DFT results

| crystal | symmetry | case | functional | result |
|---|---|---|---|---|
| Nb4RhPt3 | #123 | - | SOGGA | calculated E_g 0.0 eV |
| TiRh5As | P4/mmm | Ir substituting for Rh (11-fold site), 1 in 20 | TM | DOS within ~0.4 eV of E_F 0.781 states/eV per atom |